First-principles data

Compound; Case; Theory; Remark; Mean optical permittivity
tetragonal (P42/nmc) Hf0.5Zr0.5O2 with Ga on 6.25% of the cation sites and compensating vacancies on 1.56% of the O sites; clamped to the polar phase's (001) plane at -2% biaxial strain, in its own lowest orientation, one quasi-random Hf15Zr15Ga2O63 cell; PBEsol; "not checked against measurements; the tetragonal cell is distorted, and is tetragonal only on average"; 5.26
tetragonal HfO₂ (P42/nmc) whose cation sites are 12.5% La and 6.25% Ge and whose O sites are 3.12% vacant for charge compensation; stress-free, one quasi-random Hf26La4Ge2O62 cell; r²SCAN; "not checked against measurements; the tetragonal cell is distorted, and is tetragonal only on average"; 4.60
polar orthorhombic (Pca21) Hf0.5Zr0.5O2 with Zn on 3.12% of the cation sites and compensating vacancies on 1.56% of the O sites; stress-free, one quasi-random Zr16Hf15ZnO63 cell; r²SCAN; not checked against measurements; 4.83
tetragonal (P42/nmc) HfO₂ co-doped with 12.5 at.% Y and 12.5 at.% Nb (cation basis); stress-free, one quasi-random Hf24Y4Nb4O64 cell; r2SCAN+rVV10; "not checked against measurements; the tetragonal cell is distorted, and is tetragonal only on average"; 4.83
Bi-doped polar orthorhombic HfO₂ (Pca2₁) with Bi on 6.25% of cation sites and charge-compensating vacancies on 1.56% of O sites; stress-free, one quasi-random Hf30Bi2O63 cell; HSE06; not checked against measurements; 4.51
tetragonal (P42/nmc) ZrO2 with Y on 3.12% of the cation sites, Sc on 3.12% of the cation sites and compensating vacancies on 1.56% of the O sites; stress-free, one quasi-random Zr30YScO63 cell; HSE06; not checked against measurements; 4.68
polar orthorhombic (Pca21) HfO2 with Y on 3.12% of the cation sites and Ta on 3.12% of the cation sites; stress-free, one quasi-random Hf30YTaO64 cell; r²SCAN; not checked against measurements; 4.72
Al-doped polar orthorhombic ZrO₂ (Pca2₁) with Al on 18.8% of cation sites and charge-compensating vacancies on 4.69% of O sites; stress-free, one quasi-random Zr26Al6O61 cell; r2SCAN+rVV10; "not checked against measurements; the polar phase is strongly distorted"; 4.68